Computed values

| formula | symmetry | case | method | remark | result |
|---|---|---|---|---|---|
| Fe4AlSi3 | P4/mmm | - | PBEsol | - | mean atomic volume 10.4 Å³ per atom |
| Ru3Ga | Pm-3m, #221 | constrained to the Fe3Ga lattice | PBEsol+DMFT | - | largest screened d-shell local moment in the paramagnetic phase 0.200 μB; largest unscreened (instantaneous) d-shell local moment 1.526 μB; quasiparticle mass renormalisation 1.255 |
| MgLa2SiO6 | R-3, #148 | - | HSE06 | - | calculated bandgap 5.60 eV |
| IrAsTe | Pca2_1, #29 | uniaxially strained by -2.25% along [010], zero transverse strain | HSE06 | - | calculated bandgap 1.34 eV |
| C16H6N4O4 | P21 | at 3 GPa | rVV10 | - | softest optical mode frequency at q = 0 (negative if unstable) 39.04 cm⁻¹ |
| Y5Sn3N8 | R-3m, #166 | - | PET-MAD-S 1.6 (machine-learned potential) | without LO-TO splitting | top zone-centre optical mode 568 cm⁻¹ |
| Ba2SbGeAs | P21/m | - | r2SCAN | - | theoretical density 5.244 g/cm3; average nearest-neighbor distance ⟨d_NN⟩ 2.862 angstrom; unit-cell parameter a 7.870 angstrom; b-axis length 4.679 angstrom; unit-cell parameter c 9.358 angstrom; conventional-cell β 91.75 degrees |
| Rb2HfCl4Br2 | C2/m, #12 | - | PET-OMat-S (machine-learned potential) | - | compression modulus 7 GPa |
| BaYCo4P4 | P4/mmm, #123 | 3 GPa | PBEsol | - | N(E) within ~0.2 eV of E_F 0.709 states/eV per atom; G_H 81.33 GPa; Hill Young's modulus E_H 203.6 GPa; elastic stiffness c11 267.6 GPa; elastic stiffness c12 78.27 GPa; elastic stiffness c13 94.22 GPa |
| Y3PS2 | C2/m, #12 | C2/m ordering | r2SCAN | - | formation enthalpy -2.21 eV atom⁻¹ |
| TiV2Co | Immm | - | r2SCAN | - | compression modulus 193 GPa |
| C2H16Ga9N | P2_1, #4 | - | r2SCAN-L | doubtful | m_h* (harmonic average over directions) 1.534 m₀ |